Simulation summary

We ran hybrid DFT (HSE06) on a Ga atom (bonded to 4 N at 1.86 to 1.98 Å; 1.9 Å from the defect's centre; 1.7 Å into the GaN from the interface at the N face (000-1) of GaN) at an N dangling bond (backed by three Ga) (charge -1; 1.1 Å into the GaN from the interface at the N face (000-1) of GaN) in a stack of GaN(0001)–Al₂SiO₅ interface structure (remark: one small model of the interface) and found that its ground-state IAO charge of Ga is 0.84 e.
We ran hybrid DFT (HSE06) on a Ga atom (bonded to 3 N at 1.96 to 2.00 Å; 1.9 Å from the defect's centre; 6.1 Å into the Al0.25Ga0.75N from the interface at the N face (000-1) of GaN) at an N vacancy (charge 0; spin moment 1 μB; 6.1 Å into the Al0.25Ga0.75N from the interface at the Ga face (0001) of GaN) in a stack of fully strained Al₀.₂₅Ga₀.₇₅N epilayer on GaN(0001) (remark: one small model of the interface; the alloy is an ordered stand-in) and found that its ground-state IAO charge of Ga is 0.60 e.